Computed values

We ran r2SCAN+rVV10 on La<sub>2</sub>SbTe<sub>3</sub> (001) (space group P4/nmm) and found that its surface energy is 0.5 J/m^2. We ran r2SCAN meta-GGA on the (530) surface of MgZn4O5 (space group Cmc21) and found that its surface energy is 1.2 J/m^2.